r2SCAN+rVV10 gives the reaction O-H* + InCp → O-In* + CpH (InCp = (cyclopentadienyl)indium) on a-Al2O3 with a surface OH coverage of 7.2 per nm² (in-plane cell area 1.11 nm²) (remark: one patch of a glass that a learned potential made; the slab has a lower form) a product-state length of the newly formed In–O bond of 2.27 Å.
LAK on r2SCAN geometries gives an In atom (bonded to 5 O at 2.03 to 2.36 Å) in In-Ga-Zn oxide (amorphous, 2:1:3 metal atomic ratio) (quenched sample no. 2, free of defects) (remark: such values missed their lab check, which had only other elements; a learned potential made the glass) a C_Q (e²qQ/h) of ¹¹⁵In of -201 MHz.
transition-state theory on r2SCAN+rVV10 (no better than guessing on published processes) gives the initial uptake of MoCl5 after the inhibitor p-toluidine (100 Pa; a full layer wherever it stays) on clean Mo(110) vs. a-Si3N4 bearing 4.3 NH2/nm² and 4.3 NH/nm² (precursor partial pressure 10 Pa) (remark: this method missed its lab check on sticking probabilities; first steps on ideal surfaces, not a film's selectivity; one patch of a glass that a learned potential made; the slab has a lower form; this approach missed its lab check on selectivity; uptake on Mo(110) may be too high; uptake on Si3N4 may be too high) a log10 of the uptake rate ratio of Mo(110) to Si3N4 at 250 °C of 0.0, a log10 of the uptake rate ratio of Mo(110) to Si3N4 at 400 °C of 0.1 and a log10 of the uptake rate ratio of Mo(110) to Si3N4 at 550 °C of 0.5.
transition-state theory on optB88-vdW//r2SCAN+rVV10 predicts that the reaction Ru(tmm)(CO)3 → Ru(tmm)(CO)2* + CO (Ru(tmm)(CO)3 = tricarbonyl(trimethylenemethane)ruthenium) on amorphous SiO2 slab terminated by 4.1 F per nm² (10 Pa gas pressure, 1.45 nm² cell) (remark: r2SCAN+rVV10 missed its lab check on sticking probabilities; a lower path may exist; one patch of a glass that a learned potential made; the slab has a lower form) has an Arrhenius activation energy for reaction from the adsorbed state (250 °C) of 2.12 eV, a lg(k/s⁻¹) for the reaction starting from the adsorbed state, 250 °C of -6.6, a log10(k_−1/s⁻¹) for the reverse step at 250 °C of 9.3 and a log10 of the reaction probability at 250 °C of -16.2.
ωB97X-D3(BJ) predicts that gaseous Mo(NtBu)2Me⁺ (singlet, cation of: bis(tert-butylimido)(methyl)molybdenum) has a net atomic charge of molybdenum in the Hirshfeld scheme of 0.95 e, a Hirshfeld charge on each tert-butylimido ligand of 0.04 e and a Hirshfeld partial charge on the methyl (Me) ligand of -0.03 e.
transition-state theory on rev-vdW-DF2//r2SCAN+rVV10 gives the reaction [C4H9S]* + MoO2Cl2 → Cl* + [C4H9S]MoO2Cl at a full inhibitor layer of butanethiol (bound by BuSH + OH* → C4H9S* + H2O; 3.3 per nm²), less one molecule per cell, on amorphous HfO2 with 6.7 OH per nm² (1.19 nm² cell, gas at 10 Pa) (remark: not checked against measurements; from a constrained structure, not a true saddle; one patch of a glass that a learned potential made; the constraint may raise the top; with estimated vibrations) a log10 of the net rate per site in s⁻¹ at 250 °C, ignoring competing reactions of 4.1, a log10 of the net rate per site in s⁻¹ at 400 °C, ignoring competing reactions of 3.5 and a log10 of the net rate per site in s⁻¹ at 550 °C, ignoring competing reactions of 2.7.
DFT (LDA) predicts that polar orthorhombic (Pca21) ZrO2 with Ce on 6.25% of the cation sites ((111) film at -1% biaxial strain, one quasi-random Zr30Ce2O64 cell, uniform polarization reversal with the polar and spacer layers swapping roles) (remark: the same calculation in r2SCAN+rVV10 missed its lab check; real films switch at far lower fields) has an intrinsic Ec from the steepest slope of the path (forward) of 7.7 MV/cm and an intrinsic switching field from the maximum slope of the energy path, backward of 7.6 MV/cm.
r2SCAN-D4//ωB97X-D3(BJ) gives BCl3 + Zn(C2H5)2 → BCl2CH2CH3 + Zn(C2H5)Cl (gas-phase ligand exchange) (remark: not checked against measurements) an activation enthalpy at 298 K relative to the separated reactants on the singlet surface of 7.6 kJ/mol.
HSE06 ΔSCF on r2SCAN+rVV10 geometries gives a surface Ga atom (bonded to 5 O, and to O of the adsorbate; 1.8 Å below the adsorbate-free surface's top heavy atom) beside the adsorbed product of the step O-H* + MoO2Cl2 → O-MoO2Cl* + HCl on OH-terminated β-Ga2O3(010) with 5.8 terminal and 5.8 bridging hydroxyls per nm² (coverage = 0.73/nm2) (remark: its lab check passed, but had no case like this; the product may have lower forms) a binding energy offset of the gallium 2p3/2 photoemission peak from the substrate's own peak of 0.02 eV.
optB88-vdW//r2SCAN+rVV10 predicts that the reaction Ru(tmm)(CO)3 → Ru(CO)3* + tmm* (Ru(tmm)(CO)3 = tricarbonyl(trimethylenemethane)ruthenium) on non-crystalline RuO2 skin on Ru(0001) carrying 3.8 OH groups per nm² (native oxide of ruthenium, modelled) (in-plane cell area 1.57 nm²) (remark: not checked against measurements; its electronic state is in doubt; one patch of a glass that a learned potential made) has an adsorbed-product state energy with respect to the isolated reactants of -0.41 eV.
rev-vdW-DF2 gives the surface reaction C2H6_ads → C2H5_ads + H_ads on CoSi(100), Co/Si termination (remark: not checked against measurements) a reaction energy relative to isolated adsorbed species, without coadsorbate interactions of 0.18 eV.
PBE0-D3(BJ)/SMD//B3LYP-D4 gives the aqueous cleavage of the Ge-Sn bond of GeF3-SnH3 (a cluster model of GeSn) by HF (3 further explicit waters, etchant at 1 mol/L, associative path) (remark: this method missed its lab check; no saddle was found, so a constrained structure stands in for it; in ωB97M-V/SMD it lies below a neighboring minimum, so is no barrier from that side) a Gibbs free energy of the first transition state (Ge-O bond formation) relative to the separated reactants at 25 °C of 32.5 kJ/mol.
RPBE gives the Σ33 [1-10](554) symmetrical tilt grain boundary in face-centered cubic copper (remark: the same calculation in r2SCAN missed its lab check; may depend on the cell's size) an excess energy of the grain boundary per unit area of 0.453 J m-2.
PBE0-D3(BJ) gives the gas-phase reaction BH2(OEt) → BH3 + MeCHO (remark: not checked against measurements; the saddle lies below the separated products) an enthalpy of activation at 298 K (one step) of 196.4 kJ/mol and an entropy change from reactants to transition state at 298 K and 1 bar, one step of 0 J/(mol K).
scalar-relativistic PBE0 gives an isolated system of one neutral silicon atom and one neutral osmium atom (lowest electronic state found, relative to the separated-atom limit) (remark: not checked against measurements; lacks spin-orbit coupling, which matters here) an interatomic potential at 1.5 Å of 8.056 eV, an interatomic potential at 1.6 Å of 3.039 eV, an interatomic potential at 1.8 Å of -2.319 eV and an interatomic potential at 2 Å of -4.122 eV.
r2SCAN+rVV10 gives monoclinic (P21/c) ZrO2 with Lu on 12.5% of the cation sites and Nb on 12.5% of the cation sites (stress-free, one quasi-random Zr24Lu4Nb4O64 cell) an effective coordination number (ECN) of O of 3.4 and an average bond length of O of 2.133 Å.
DFT-r2SCAN gives an O atom (bonded to 2 In and 1 Ga; 3.50 Å from the defect) at an O vacancy (charge 0; the missing O was bonded to 3 In and 1 Zn; nearest metals Zn at 1.7 Å, In at 1.8 Å, In at 2.2 Å, In at 2.6 Å and Zn at 3.5 Å) in In-Ga-Zn oxide (amorphous, 2:1:1 metal atomic ratio) (remark: not checked against measurements; a learned potential made the glass; with the core hole its sign may differ) an O 1s binding energy shift in the initial-state approximation, relative to the O mean in the pristine film of -0.35 eV and a defect-induced initial-state shift in the O 1s binding energy of the same atom of -0.15 eV.
r2SCAN + T-matrix and Boltzmann transport gives O on C's site in 4H-SiC [P63mc] (4H polytype, hexagonal (h) C site, neutral, O relaxed off the site, averaged over directions) (remark: this method missed its lab check; rough, as a distortion around the defect is nearly unstable) a concentration of defects at which the phonon thermal conductivity at 300 K falls by 10% of 1.7e+18 cm⁻³ and a concentration of defects at which the phonon thermal conductivity at 300 K falls by 50% of 2.7e+19 cm⁻³.
DFT-r2SCAN predicts that cubic ScCu4In intermetallic [F-43m] has a unit-cell parameter a of 7.014 Å.
rev-vdW-DF2 gives RuO4 adsorbed on Ru(0001) already carrying 11.8 H adatoms per square nanometre (slab cell with a surface area of 1.02 nm²) (remark: it may split as it lands) a Bader charge on the adsorbate (net) of -1.65 e, a change in surface work function after adsorption of 0.33 eV and a highest harmonic wavenumber of the adsorbate of 955 cm^-1.
r2SCAN+rVV10//rev-vdW-DF2 gives the reaction TiCl4* + Si* → TiCl3* + SiCl* on Si-terminated C49-TiSi2(021) (axes a < c < b) (remark: this method puts whole depositions too far uphill; the surface itself rearranges) a reaction energy relative to isolated adsorbed species, without coadsorbate interactions of -1.34 eV.
DFT-HSE06 gives tungsten replacing magnesium (W_Mg) in rutile MgF2 (remark: a charge may not be stable; a further charge may be stable) a lowest stable charge state of -2 e.
transition-state theory on r2SCAN+rVV10 gives a single Ru adatom on the W_0.75Mo_0.25 top layer of W(110) (remark: not checked against measurements; the added element's arrangement is assumed) a per-path rate constant for hopping in the lowest-barrier direction at 25 °C of 2.2e-05 s⁻¹, a per-path rate constant for hopping in the lowest-barrier direction at 100 °C of 0.058 s⁻¹, a per-path rate constant for hopping in the lowest-barrier direction at 250 °C of 440 s⁻¹ and a per-path rate constant for hopping in the lowest-barrier direction at 400 °C of 63000 s⁻¹.
scalar-relativistic PBE0 predicts that an isolated system of one neutral technetium atom and one neutral tantalum atom (lowest electronic state found, classical scattering, repulsive part of the potential, vs. center-of-mass energy) (remark: not checked against measurements) has a MTCS at 100 eV of 4.58 Å², a MTCS at 300 eV of 3.16 Å², a MTCS at 1000 eV of 1.90 Å² and a MTCS at 3000 eV of 1.07 Å².
DFT-r2SCAN gives Cl substituting for Co at the coincidence interface of Si-terminated CoSi2(111) with bcc Ta(110) (one solute atom per 1.22 nm², matched at 5:8 surface cells, rotated by 24.7°, Ta strained by 0.5% and -1.5%) (remark: this method missed its lab check; an idealized interface, with no sites tried inside the Ta; the conductor would break within itself first) a Rice-Wang change in work of separation per solute atom, solute on the CoSi2 fracture surface (negative if embrittling) of -3.15 eV and an areal change in work of separation caused by the solute (negative if embrittling), solute on the CoSi2 fracture surface of -0.41 J m-2.
DFT (LDA) gives wurtzite GaN ((0001) film at 0% biaxial strain, single domain) (remark: not checked against measurements) a d33,f along the film normal of 1.98 pm/V.
HSE06 + Boltzmann transport with a constant mean free path gives hexagonal YPdTl intermetallic [P-62m] (r²SCAN geometry) (remark: the same calculation in r2SCAN missed its lab check; so anisotropic that a polycrystal's value can lie far from the mean) a 295 K Hall concentration (unsigned, from the mean Hall coefficient) of 2.11 ×10²² cm⁻³ and a μH(295 K) per nm of mean free path of 1.49 cm²/(V s).
optB88-vdW//rev-vdW-DF2 gives the reaction Ru(CH2CHCHCH2)(CO)3(g) → Ru(s) + 4 C(s) + 3/2 CO2(g) + 3/2 CH4(g) (remark: this method missed its lab check, putting depositions too far uphill) a reaction energy (electronic) of -3.26 eV, a Gibbs reaction energy at 200 °C, all gases at 1 bar each of -4.19 eV, a Gibbs reaction energy at 300 °C, all gases at 1 bar each of -4.38 eV and a Gibbs reaction energy at 400 °C, all gases at 1 bar each of -4.55 eV.
r2SCAN+rVV10//rev-vdW-DF2 predicts that adsorbed SiH2Cl2 on Si-terminated Mo3Si(110) (remark: the same calculation in rev-vdW-DF2 missed its lab check; some starts fell apart, so it may be short-lived) has an adsorption energy E_ads (negative = bound) of -1.67 eV and a reaction energy to form it from the gases HCl, SiH4 and H2 of -3.33 eV.
HSE06 on r2SCAN geometries gives substitutional Si on the Ga site at the As-core 90° Shockley partial in cubic gallium arsenide GaAs [F-43m] (Burgers vector 1/6⟨112⟩, line along ⟨110⟩, glide plane (111), core structure: glide set, with the double-period reconstruction, one defect per 16.0 Å of line) (remark: not checked against measurements) an equilibrium charge state q at the dislocation core for EF = E_VBM + Eg/2 of 1 e and a most stable charge state in the bulk with the Fermi level at mid-gap of 1 e.
r2SCAN on r2SCAN+rVV10 geometries gives an O atom (bonded to S) of intact adsorbed SO2 on clean (110)-oriented RuAl surface (coverage = 1.00/nm2) a Bader charge on O in the ground state of -1.21 e, a Bader charge on O in the core-hole state, including the charge of the hole of -0.77 e and a ΔN_Bader of the adsorbate (core-hole state minus ground state, overestimates charge transfer) of 0.82.
ωB97M-V/C-PCM//B3LYP-D4 predicts that the breaking of the silicon–silicon bond in Si(OH)3-SiH3 (a molecular model of silicon) by the F⁻ anion with the NH4⁺ cation in water (3 extra explicit H2O, [preassociated etchant] = 1 M, associative mechanism) (remark: this method missed its lab check; the change with temperature is unreliable) has a log10 of the pseudo-first-order Eyring rate constant per bond in s⁻¹ at 80 °C and 1 mol/L preassociated etchant of 4.2.